DFT results

formula & method & remark & valence band discontinuity (barrier for holes) [eV] \\
\hline
amorphous Sn0.7Si0.3O2/GaN interface & r2SCAN with hybrid band edges & a learned potential made the glass & 1.615 \\